Simulation summary

| Crystal | Space group | Theory | Energy offset between the first and second valence bands [eV] |
|---|---|---|---|
| C24H16FeN10Se2 | P-1 | r²SCAN+rVV10 | 0.11 |
| MgZnSeS | #160 | r2SCAN meta-GGA | 0.00 |
| NdB3O6 | C2/c | r2SCAN meta-GGA | 0.13 |
| Na5AgAs2 | #194 | r²SCAN+rVV10 | 0.00 |
| AlNb3(AsO4)6 | #146 | r2SCAN meta-GGA | 0.00 |
| Rb3NbTe2Se2 | #42 | r²SCAN+rVV10 | 0.11 |
| RbPd2Se3 | #164 | r²SCAN+rVV10 | 0.06 |
| AgInMoO5 | #15 | r2SCAN meta-GGA | 0.13 |